With PBE0-D3(BJ)//ωB97X-D3(BJ), we obtain for gaseous RuMe⁺ (quintet, cation of: methylruthenium) (remark: a ground state's spin is unsure) an electronic energy of the triplet state with respect to the quintet state of 0.27 eV.
Calculations on gaseous W(OMe)⁺ (quintet, cation of: methoxotungsten) with B2GP-PLYP-D3(BJ)//ωB97X-D3(BJ) yield an electronic energy of the triplet state with respect to the quintet state of 0.35 eV.
With ωB97M-V//ωB97X-D3(BJ), we obtain for gaseous CoO(OH) (name: hydroxooxocobalt) (remark: the triplet is spin-contaminated, so the true gap may differ much) an electronic energy of the triplet state with respect to the quintet state of 0.35 eV.
Calculations on gaseous FeO2 (name: iron dioxide) with PBE0-D3(BJ)//ωB97X-D3(BJ) (remark: the triplet is spin-contaminated, so the true gap may differ much; a ground state's spin is unsure) yield an electronic energy of the triplet state with respect to the quintet state of 0.21 eV.
With ωB97M-V//ωB97X-D3(BJ), we obtain for gaseous Fe(dmbd) (name: (2,3-dimethylbutadiene)iron) (remark: the triplet is spin-contaminated, so the true gap may differ much) an electronic energy of the triplet state with respect to the quintet state of 0.31 eV.
With r2SCAN-D4//ωB97X-D3(BJ), we obtain for gaseous Nb(OMe) (name: methoxoniobium) (remark: the triplet is spin-contaminated, so the true gap may differ much) an electronic energy of the triplet state with respect to the quintet state of 0.67 eV.
With r2SCAN-D4//ωB97X-D3(BJ), we obtain for gaseous RuCl2(OH)⁻ (quintet, anion of: dichloro(hydroxo)ruthenium) an electronic energy of the triplet state with respect to the quintet state of 0.29 eV.
With B2GP-PLYP-D3(BJ)//ωB97X-D3(BJ), we obtain for gaseous ReF2⁺ (quintet, cation of: rhenium difluoride) an electronic energy of the triplet state with respect to the quintet state of 0.52 eV.